Q: What does r2SCAN+rVV10 give for a neutral Bi atom on Ge's site in Cl-covered Ge(001)-2×1 (1.28 nm² cell)?
A: The average bismuth–host bond length (bismuth in the second atomic layer) is 2.76 Å, the mean Bi–host bond distance at a third-layer site between the dimer rows is 2.73 Å, the mean bond length of Bi to its host neighbors in the third layer below a dimer row is 2.71 Å, the mean Bi–host bond length in the fourth atomic layer (between the dimer rows) is 2.72 Å, the average Bi–host bond length, fourth atomic layer, beneath a dimer row is 2.69 Å and the mean Bi-host bond distance (Bi in the 6th atomic layer) is 2.69 Å.